{"compound": "NiTiSiO5", "space_group": "P21/c", "method": "r2SCAN+U", "formation energy [eV per atom]": -2.69}
{"compound": "Ca2SiO4 (dicalcium silicate)", "space_group": "Pc, No. 7", "system": "(10-2) facet", "method": "r2SCAN", "surface energy [J/m²]": 0.03}
{"compound": "MoP2S2", "space_group": "P3m1", "method": "HSE06", "computed least direct gap [eV]": 1.98}
{"compound": "Ni18AlO38", "space_group": "P-3, No. 147", "method": "r2SCAN", "density [g/cm³]": 4.88, "cohesive energy [eV/atom]": 4.38, "states at Fermi level [per eV per atom]": 0.32}
{"compound": "Mn2W2O9", "space_group": "C2/c, No. 15", "method": "r2SCAN", "density [g/cm³]": 7.34, "energy above competing phases [meV/atom]": 54, "cohesive energy [eV/atom]": 5.87}
{"compound": "LaTaON2 (lanthanum tantalum oxynitride)", "space_group": "Ima2, No. 46", "method": "r2SCAN+rVV10", "formation energy [eV per atom]": -2.32}
{"compound": "BaMn2As2", "space_group": "I4/mmm", "method": "r2SCAN+rVV10", "volume [Å³ per atom]": 22.9}
{"compound": "Mn2IrPd2Cu", "space_group": "P-4m2, No. 115", "method": "r2SCAN", "remark": "the magnetic order is undecided", "magnetic moment [μB per atom]": 0.00}
{"compound": "Ta7S12", "space_group": "C2/m, No. 12", "method": "r2SCAN+rVV10", "density [g/cm³]": 7.78, "energy above competing phases [meV/atom]": 17, "cohesive energy [eV/atom]": 6.26, "states at Fermi level [per eV per atom]": 0.39}
{"compound": "tetragonal cobalt(II) selenide", "method": "r2SCAN+rVV10", "density [g/cm³]": 6.12, "cohesive energy [eV/atom]": 4.05, "states at Fermi level [per eV per atom]": 0.52, "lab value": "CoSe (B8, P63/mmc): density 7.647 g/cm³; CoSe (P63/mmc): cohesive energy 721 kJ/mol (heats of formation)"}
{"compound": "CrGa5", "space_group": "P-1", "method": "r2SCAN", "volume [Å³ per atom]": 18.1}
{"compound": "Mg19SbCN9S2", "space_group": "P63/mmc", "method": "HSE06", "computed least direct gap [eV]": 1.54}
{"compound": "CuGaMo2O8", "space_group": "P2/c, No. 13", "method": "r2SCAN", "magnetic moment [μB per atom]": 0.00}
{"compound": "Cr2InSi", "space_group": "P4/nmm, No. 129", "method": "r2SCAN", "magnetic moment [μB per atom]": 0.00}
{"compound": "tetragonal indium sulfide", "method": "r2SCANh", "magnetic moment [μB per atom]": 0.00}
{"compound": "SrRu2SiBi2", "space_group": "P21/m, No. 11", "method": "r2SCAN", "volume [Å³ per atom]": 23.7}
{"compound": "ZrTc", "space_group": "Pm-3m, No. 221", "system": "(210) facet", "method": "r2SCAN", "work function [eV]": 3.69}
{"compound": "NiPd2", "space_group": "I4/mmm, No. 139", "system": "double counting: fixed, kelvin: 600", "method": "PBEsol+DMFT at 600 K with a fixed double counting", "magnetic ions' share of the states at the poorer edge of the gap by DMFT, taken as 0 if there is no gap or a wide band sets it [%]": 0.00}
{"compound": "Mn2NbSi", "space_group": "Fm-3m, No. 225", "system": "(331) facet", "method": "r2SCAN+rVV10", "surface energy [J/m²]": 2.30}
{"compound": "TiWN2", "space_group": "P4/mmm, No. 123", "method": "r2SCAN", "shear modulus [GPa]": 129, "Young's modulus [GPa]": 343}
{"compound": "Mg3In2Te6", "space_group": "C2, No. 5", "method": "r2SCAN+rVV10", "bulk modulus [GPa]": 30}
{"compound": "YSn2TaN4", "space_group": "P1, No. 1", "method": "r2SCAN+rVV10", "density [g/cm³]": 6.70, "energy above competing phases [meV/atom]": 98, "cohesive energy [eV/atom]": 5.73, "states at Fermi level [per eV per atom]": 0.17}
{"compound": "Zr4V3CrAs4", "space_group": "Pm, No. 6", "system": "(102) facet", "method": "r2SCAN", "surface energy [J/m²]": 1.92}
{"compound": "KNaHgSn", "space_group": "P21/m, No. 11", "method": "r2SCAN+rVV10", "density [g/cm³]": 4.93, "energy above competing phases [meV/atom]": 39, "cohesive energy [eV/atom]": 1.84, "states at Fermi level [per eV per atom]": 0.09}